crystal; case; theory; remark; stable charge state at the Si VBM [e]; stable charge q with the Fermi energy at the bottom of the Si conduction band [e]
Si vacancy near the SiO2/Si(110) interface; site bonded to 1 O + 3 Si, 1.0 Å into Si from interface 1; TASK; "one site in one model; shallow levels aren't counted; includes a wider rearrangement of the stack"; 1; -1
V_N near the Si3N4/Si(001) interface; within a-Si3N4, 0.2 Å beyond interface 2, first shell of 3 Si; HISS; "one site in one model; shallow levels aren't counted; a nearby site is lower; a lower state of another sort isn't counted"; 3; -1
V_O near the Si2N2O/Si(001) interface; within a-Si2N2O, 1.8 Å beyond interface 2, first shell of 2 Si; HSE06; "one site in one model; shallow levels aren't counted; a lower state of another sort isn't counted"; 2; 0.00
H_i close to the Si(001)–Al2O3 boundary; 7.9 Å into the Si from interface 2, the lower (001) face of Si against Al2O3, bonded to 2 Si at charge +1, bonded to 1 Si at charge -1; HSE06; "one site in one model; shallow levels aren't counted"; 1; -1
H_i near the interfaces of the Hf0.5Zr0.5O2/SiO2/Si(001) stack; 2.0 Å into the amorphous Hf0.5Zr0.5O2 from interface 3, the second interface of SiO2 with Hf0.5Zr0.5O2, bonded to 1 O at charge +1, bonded to 1 Hf + 1 Zr at charge -1; r²SCAN; "one site in one model; shallow levels aren't counted; its depth differs with its charge"; 1; -1
an N vacancy near the interface of Si4O5N2 on Si(001); 1.7 Å into the amorphous Si4O5N2 from interface 1, at a site bonded to 3 Si; HSE06; "one site in one model; shallow levels aren't counted"; 1; -1
a Si vacancy near the interface of HfO2 on Si(001); 3.1 Å into the Si from interface 1, the upper (001) face of Si against HfO2, at a site bonded to 4 Si; HSE06; "one site in one model; shallow levels aren't counted; includes a wider rearrangement of the stack; the carrier is trapped on other atoms nearby"; 2; -2
Si dangling bond (backed by three Si) near the interface of HfO2/nitrided SiO2 on Si(001); in the silicon, 1.1 Å away from interface 1 with SiO2, top (001) face; r²SCAN; "one site in one model; shallow levels aren't counted"; 1; -1
near-interface trivalent silicon (two Si back bonds, one O back bond), Al2O3/SiO2 bilayer on Si(001); in the silicon, 0.6 Å away from interface 1 with SiO2, top (001) face; HISS; "one site in one model; shallow levels aren't counted"; 1; 0.00
near-interface trivalent silicon (two Si back bonds, one O back bond), ZrO2/SiO2 bilayer on Si(001); in the silicon, 0.6 Å away from interface 1 with SiO2, top (001) face; TASK; "one site in one model; shallow levels aren't counted"; 1; 0.00